DFT results

r2SCAN predicts that Fe$_4$CoPd$_2$Ni (space group I4/mmm, no. 139) has a net magnetization of 1.84 μB per atom. optPBE-vdW gives CaIrO4 (space group C2/c) a net magnetization of 0.17 μB per atom. PBEsol gives the (001) surface of GdRuO4 (space group P21/c) (3.6 Å film) (remark: not the ground state) a net magnetization of 1.33 μB per atom. r2SCAN gives Co$_7$Pt$_3$(110) (space group C2/m, no. 12) (film 14.0 angstroms in thickness) a net magnetization of 1.52 μB per atom. PBEsol predicts that Fe$_5$Al$_4$Si(110) (space group P4/mmm, no. 123) (film 4.0 angstroms in thickness) has a net magnetization of 0.90 μB per atom. PBEsol predicts that Ce$_2$Fe$_2$O$_3$S$_2$ (space group I4/mmm, no. 139) has a net magnetization of 0.54 μB per atom. TM gives NbCrTe$_5$ (space group P2$_1$/m, no. 11) a net magnetization of 0.41 μB per atom. HSE06 predicts that ZnCuCr$_4$Se$_8$ (space group F$\bar{4}$3m, no. 216) has a net magnetization of 0.80 μB per atom. r2SCAN predicts that Fe$_2$Rh$_2$Pt$_5$ (space group Fmmm, no. 69) has a net magnetization of 1.08 μB per atom. HSE06 predicts that Mn$_4$AlZn$_3$ (space group I4/mmm, no. 139) has a net magnetization of 2.00 μB per atom. r2SCAN predicts that LaTa$_2$Fe$_3$(110) (space group P4/mmm, no. 123) (film 10.7 angstroms in thickness) has a net magnetization of 0.60 μB per atom. WC predicts that a (001) thin film of Fe$_3$Co$_4$ (t$_{film}$ ≈ 10 Å, surface ∥ parent {100}_cubic, outermost Co → Mn) has a net magnetization of 2.74 μB per atom. SCAN gives Co (space group Fm-3m) a net magnetization of 1.80 μB per atom. As measured, Co (Fm-3m) has a saturation moment per atom of 1.7 μB (close-packed cubic). HISS predicts that Fe$_4$Rh$_5$Cu(101) (space group P4/mmm, no. 123) (film 5.8 angstroms in thickness) has a net magnetization of 1.97 μB per atom. N12 gives TiNbO4 (space group Pmma) a net magnetization of 0.08 μB per atom. HSE06 predicts that a (11$\bar{2}$0) thin film of VTlF$_2$ (slab thickness of about 10 Å, indexed in the ordered cell, Tl atoms nearest the surface replaced with Ga) has a net magnetization of 0.75 μB per atom.